First-principles data

orthorhombic Zn3Ag4 [Cmmm] by HSE06 → DOS within ~0.4 eV of E_F 0.303 states/eV per atom
delta-Pd2Al3 [P-3m1], As substituting for Al (11-fold site), 1 in 27 by PET-OMat-S (machine-learned potential) → substitution energy E_sub 1.15 eV
rhombohedral ordered ZnIn0.5Al1.5O4 [R-3m], cadmium-on-indium substitution (CdIn), 1 in 4 by r2SCAN → unit-cell parameter a 5.782 Å, cell parameter along the c axis 14.84 Å, mean dopant-site bond length (CN = 6) 2.170 Å, relative change in volume per atom 0.081 %
(101) tetragonal silver tetrabromomercurate surface [I-42m], 10.7 Å film by HISS → calculated bandgap 3.23 eV
(110) tetragonal Ir3Ru surface [P4/mmm], 9.5 Å film by HISS → calculated bandgap 0.00 eV
Sr7Pd2Ag2 [Imm2] by mBEEF → DOS within ~0.4 eV of E_F 0.591 states/eV per atom
rhombohedral ZrBrCl [R3m], 2D sheet, 3 layers by r2SCAN (remark: doubtful) → E_vac − E_VBM 4.18 eV
(010) monoclinic Ba2CN2I2 surface [C2/m], 4.7 Å film by HSE06 → calculated E_g (direct) 4.272 eV